First-principles data

When an F atom (bonded to Mo, and to Hf of the surface; one of 3 alike) of intact adsorbed MoF6 on fluorinated (001) surface of monoclinic HfO2 with a bridging F coverage of 7.6 nm⁻² (adsorbed at a surface density of 0.95 × 10¹⁴ per cm²) is calculated with HSE06 ΔSCF on r2SCAN+rVV10 geometries (remark: its lab check passed, but had no case like this; one of several forms of this termination; the surface is metastable, as it has a lower form; partly dissociated, with a bond stretched by over 18%; at best metastable, as a reacted form is lower), the F 1s binding energy (referenced to the vacuum level of the adsorbate-free surface, calibrated to one measured line) is 691.12 eV.